Simulation summary

DFT-HSE06 run on diamond cubic silicon, aluminum–nickel complex (Al_Si–Ni_i), charge 0, spin 1/2, about Cs symmetry, nucleus: Si with 1 Ni at 2.31 Å, 3 Si at 2.34 to 2.37 Å and 1 Al at 2.56 Å, 2.31 Å from the atom with the most spin, mean of 2 alike (remark: the isotropic part lacks core polarization) finished: weakest principal silicon-29 hyperfine coupling = 4.41 MHz, ²⁹Si A-tensor principal component of second-largest magnitude = 7.63 MHz, largest-magnitude principal value of the ²⁹Si hyperfine tensor = -27.1 MHz